First-principles data

At the r²SCAN+rVV10 level, the (0001) surface plane of Al2Zn2Pd3 in #166 (20.4 Å film) shows a density of states within about 0.2 eV of the Fermi level of 0.288 states/eV per atom.
At the HSE12s level, the (10-10) surface of Y2Co3Ge in P63/mmc (9.0 Å film) shows a density of states within about 0.2 eV of the Fermi level of 0.308 states/eV per atom and a spin polarisation near the Fermi level of 35.92 %.
According to PBEsol, the (100) surface of Au4CuGa in Cmmm (8.3 Å film) has a density of states within about 0.2 eV of the Fermi level of 0.289 states/eV per atom.
According to r2SCAN, a thin (110)-oriented layer of BiTaTi2 (about 12 Å thick) has a density of states within about 0.2 eV of the Fermi level of 0.796 states/eV per atom.
At the vdW-DF3-opt1 level, the (100) surface plane of CuHfGe2 in #129 (9.4 Å film) shows a density of states within about 0.2 eV of the Fermi level of 0.530 states/eV per atom.
According to r2SCAN, the (10-10) surface plane of Al3Pd2IrY3 in #189 (6.0 Å film) has a density of states within about 0.2 eV of the Fermi level of 0.535 states/eV per atom.
At the HISS+SOC level, Ga2Cu2ScMg in #164 shows a density of states within about 0.2 eV of the Fermi level of 0.319 states/eV per atom.
At the HSE06 level, the (001) surface plane of MnMo5Nb6 in #71 (13.4 Å film) shows a density of states within about 0.2 eV of the Fermi level of 0.690 states/eV per atom.
At the LDA level, Sn2NbS6 in #148 shows a density of states within about 0.2 eV of the Fermi level of 0.271 states/eV per atom.
At the r2SCAN level, a thin (110)-oriented layer of PtRhMnMg (about 9 Å thick, with Li for the outermost Mg) (remark: doubtful) shows a density of states within about 0.2 eV of the Fermi level of 0.583 states/eV per atom.
According to HSE06, the (001) surface plane of NiLaGe2 in #62 (15.7 Å film) has a density of states within about 0.2 eV of the Fermi level of 0.399 states/eV per atom.
At the BEEF-vdW level, a thin (100)-oriented layer of MoV6 (about 9 Å thick ({332} on the underlying cubic axes), with Ti for the outermost V) shows a density of states within about 0.2 eV of the Fermi level of 1.631 states/eV per atom.
According to BLYP, a thin (11-20)-oriented layer of IrCuS2 (about 14 Å thick (on the ordered crystal's own axes), with Ru for the outermost Ir) has a density of states within about 0.2 eV of the Fermi level of 0.294 states/eV per atom.
According to r2SCAN, the (100) surface of Sc4CP2 in Pbam (12.9 Å film) has a density of states within about 0.2 eV of the Fermi level of 0.755 states/eV per atom.
According to r2SCAN, the (101) surface plane of Cu2Ag3 in #129 (11.2 Å film) has a density of states within about 0.2 eV of the Fermi level of 0.274 states/eV per atom.
At the PBEsol level, the (110) surface plane of IrVNbTi in #216 (13.1 Å film) shows a density of states within about 0.2 eV of the Fermi level of 0.858 states/eV per atom.